formula; space group; system; theory; remark; result
silver copper tin telluride (Ag2CuSnTe4); I-42m; neutral H_i, 32-atom cell; r2SCAN; -; maximum host-atom displacement 0.632 angstrom
lithium calcium antimonide (LiCaSb); Pnma; neutral V_Li, 24-atom cell; r2SCAN; -; "average nearest-neighbor outward relaxation at the defect site 0.038 angstrom; maximum host-atom displacement 0.227 angstrom"
Si2Te2I; P-1; 2D sheet, 4 layers; LDA; -; conduction band minimum below the vacuum level 3.78 eV
intermetallic MnCoNi2; I4/mmm; -; PBEsol; -; "elastic stiffness constant C12 176.2 GPa; elastic stiffness constant C13 150.6 GPa; elastic stiffness constant C33 340.3 GPa; elastic stiffness constant C44 150.1 GPa; largest local spin magnetic moment μ_spin 2.542 Bohr magnetons; Voigt-Reuss-Hill Poisson ratio ν_VRH 0.275"
Mg3Y3PdCuAl; P3; neutral V_Mg, 27-atom cell; PBEsol; -; density of states within about 0.4 eV of the Fermi energy 0.768 states/eV per atom
Sr4CaB3PN5; P4/mmm; close pair; PBEsol; -; density of states within about 0.4 eV of the Fermi energy 0.287 states/eV per atom
intermetallic Zr7TaCo2Ni2; Cmm2; -; EAM (force field); -; bulk elastic modulus 135 GPa
Hf3Zr4TiN8; P3m1; -; r2SCAN+SOC; -; density of states within about 0.4 eV of the Fermi energy 0.265 states/eV per atom
Hf2V3Co; R-3m; neutral B interstitial, 24-atom cell; r2SCAN; -; maximum host-atom displacement 0.537 angstrom
UCu2P2; P-3m1; (11-20) surface, 3.8 Å film; HSE06; doubtful; calculated electronic band gap 0.70 eV
niobium oxide (Nb2O5); P-1; Ni_Nb, 1 in 8; r2SCAN+rVV10; doubtful: it includes the strain energy of another functional's geometry; substitution energy 10.33 eV
In2Al4N5As; P3m1; neutral In vacancy (site 1 of 2), 48-atom cell; r2SCAN; -; "average nearest-neighbor outward relaxation at the defect site 0.032 angstrom; maximum host-atom displacement 0.181 angstrom"
cadmium mercury selenide (CdHgSe2); Cm; (010) surface plane, 8.7 Å film; PBEsol; -; surface energy 0.26 J/m2
ruthenium silver bismuth oxide (RuAgBi2O6); R3; -; mTASK; -; largest local spin magnetic moment μ_spin 2.063 Bohr magnetons
intermetallic Mg6AuGa; I4/mmm; -; AM05; -; density of states within about 0.2 eV of the Fermi energy 0.326 states/eV per atom
calcium gold arsenide (CaAuAs); P31m; neutral V_Ca, 27-atom cell, from the pure elements; HSE06; doubtful: it includes the strain energy of another functional's geometry; E_form 3.76 eV